Computed values

compound	theory	interfacial energy [J/m2]
La5Si3 on Si(111), with segregated F	r2SCAN	-1.63
NiSi on O-terminated diamond(001)	r2SCAN	-1.63
RhO2 on 4H-SiC(000-1)	r2SCAN	-4.27
HfRh3 on AlGaAs2(110)	r2SCAN	0.32
NiSb on GaAs(001)	r2SCAN	0.91
HfB2 on GaSb(001)	r2SCAN	2.31
tetraberyllium boride/H-terminated diamond (100) interface	r2SCAN	1.85
nickel arsenide/InGaP₂ (110) interface	r2SCAN	0.73
MgPd/aluminum nitride (0001) interface	r2SCAN	1.96
ZrRuSi on β-Ga2O3(100)	r2SCAN	-1.45
tantalum carbide/germanium (100) interface	r2SCAN	1.47
V3Rh on InGaP2(001)	r2SCAN	0.19